CeKF5 [Immm, orthorhombic] / r2SCAN / shortest Ce–F distance 2.10 Å / shortest K–F distance 2.59 Å
C15H17NO5S2 [P21, monoclinic] / r2SCAN+rVV10 / shortest C–S distance 1.80 Å
MnNiK2S4 [Fddd, orthorhombic] / r2SCAN / shortest Mn–S distance 2.19 Å / shortest Ni–S distance 2.20 Å / shortest K–S distance 3.35 Å
CrNi6Pt2 [C2/m] / r2SCAN / shortest Ni–Ni distance 2.45 Å / shortest Ni–Pt distance 2.55 Å / shortest Cr–Pt distance 2.56 Å
Ga4AuPt3Ba2 [P-4m2, tetragonal] / r2SCAN / shortest Pt–Ga distance 2.60 Å / shortest Au–Ga distance 2.61 Å / shortest Ba–Pt distance 3.43 Å
InV4GeN2 [P-6m2, hexagonal] / r2SCAN / shortest V–N distance 2.02 Å / shortest V–Ge distance 2.66 Å / shortest V–In distance 2.93 Å
LaMg3Ag2 [P6/mmm] / r2SCAN / shortest Mg–Ag distance 2.79 Å / shortest La–Ag distance 3.32 Å
ZnCoHfSc [P4mm, tetragonal] / r2SCAN / shortest Hf–Co distance 2.70 Å / shortest Sc–Co distance 2.80 Å / shortest Hf–Zn distance 2.85 Å
CoKIO6 [P312, trigonal] / r2SCAN / shortest Co–O distance 1.87 Å / shortest I–O distance 1.89 Å / shortest K–O distance 2.73 Å
V2O2F3 [Cc, monoclinic] / r2SCAN+U / shortest V–O distance 1.73 Å / shortest V–F distance 1.92 Å
Ba2V5O24P4 [Cm, monoclinic] / r2SCAN+U / shortest P–O distance 1.50 Å / shortest V–O distance 1.55 Å / shortest Ba–O distance 2.70 Å
ordered AgTe0.5Se0.5S [Cmc21, orthorhombic] / r2SCAN+rVV10 / shortest Te–S distance 2.39 Å / shortest Ag–S distance 2.52 Å / shortest Te–Se distance 2.54 Å
HfTeSe [P3m1] / r2SCAN+rVV10 / shortest Hf–Se distance 2.67 Å / shortest Hf–Te distance 2.88 Å
ZrHfGe [I4/mmm, tetragonal] / r2SCAN / shortest Hf–Hf distance 2.78 Å / shortest Zr–Ge distance 2.81 Å
SnAlPd2La [P4/nmm, tetragonal] / r2SCAN / shortest Pd–Al distance 2.47 Å / shortest Pd–Sn distance 2.74 Å / shortest La–Pd distance 3.34 Å
Zn4YSr2Si4 [Immm, orthorhombic] / r2SCAN / shortest Si–Si distance 2.31 Å / shortest Zn–Si distance 2.40 Å / shortest Y–Zn distance 3.16 Å / shortest Sr–Si distance 3.20 Å
K2SeI2Br4 [I4/m, tetragonal] / r2SCAN+rVV10 / shortest Se–Br distance 2.59 Å / shortest Se–I distance 2.81 Å / shortest K–Br distance 3.45 Å
SnGaZr4C2 [P-6m2, hexagonal] / r2SCAN / shortest Zr–C distance 2.31 Å / shortest Zr–Ga distance 2.97 Å / shortest Zr–Sn distance 3.11 Å
BaGeP [P21/m, monoclinic] / r2SCAN+rVV10 / shortest Ge–P distance 2.22 Å / shortest Ba–P distance 3.18 Å
Al2MnTe4 [I-4, tetragonal] / r2SCAN+rVV10 / shortest Al–Te distance 2.63 Å / shortest Mn–Te distance 2.73 Å
CaYPd2Si4 [Amm2] / r2SCAN / shortest Pd–Si distance 2.38 Å / shortest Si–Si distance 2.38 Å / shortest Y–Si distance 3.09 Å / shortest Ca–Si distance 3.10 Å
Tl2Cu3AsF12 [R-3m, rhombohedral] / r2SCAN+rVV10 / shortest As–F distance 1.74 Å / shortest Cu–F distance 1.93 Å / shortest Tl–F distance 2.66 Å
PtIrMo2 [Pmm2, orthorhombic] / r2SCAN / shortest Mo–Ir distance 2.73 Å / shortest Mo–Pt distance 2.73 Å
Li2AgPtCl8 [P-1] / r2SCAN / shortest Pt–Cl distance 2.33 Å / shortest Ag–Cl distance 2.41 Å / shortest Li–Cl distance 2.44 Å